First-principles data

Sb-for-Si substitution in layer 2 of a-Ti0.50Si0.50/Si interface sample 17 (site 3, NN: 1 Ti + 4 Si) by r2SCAN (VASP, relaxed, spin orbit: False) -> energy change on segregation from the bulk -0.583 eV, change in electron Schottky barrier height -0.190 eV, dopant-induced volume change 10.8 Å^3